Calculated properties

## Sc$_2$Ge$_2$S$_5$, freestanding sheet
optB86b-vdW results
CBM depth below vacuum: 5.1 eV

## monoclinic ordered Cs$_{0.5}$K$_{0.5}$Cl [C2/m, #12]
PET-OMat-S+D3(BJ) (machine-learned potential) results
mean atomic volume: 32 Å3/atom

## trigonal Au$_3$AgIn [P3m1, #156]
GGA-PBE results
mean atomic volume: 21 Å3/atom

## PtNi2Si6 [P-3m1], (11-20) surface, 7.9 Å film
GGA-PBEsol results
remark: doubtful: it includes the strain energy of another functional's geometry
surface formation energy: 1.3 J/m2